{"formula": "(Ca, Ti)-codoped w-Al0.67Sc0.33N with Ca on 8.33% and Ti on 8.33% of cation sites", "case": "single-domain, fully relaxed Al24Sc16Ti4Ca4N48 supercell, one special quasi-random structure", "xc": "HSE06", "remark": "the same calculation in r2SCAN+rVV10 missed its lab check; uncertain, as one strain is very soft", "d31 [pm/V]": -13.5, "d15 [pm/V]": -1.9}